Simulation summary

Q: What does r²SCAN give for Hf₄CuZn (#123)?
A: The optical reflectivity R at 450 nm is 51 %, the optical reflectivity R at 550 nm is 52 %, the optical reflectivity R at 633 nm is 50 % and the optical reflectivity R at 650 nm is 49 %.